Computed values

When Ru in No. 194 (in shear on (11-22) along [11-2-3], other stresses relaxed) is calculated with RPBE, the true shear stress (at 19.2% shear strain) is 20.7 GPa and the true shear stress (at 21% shear strain) is 19.1 GPa.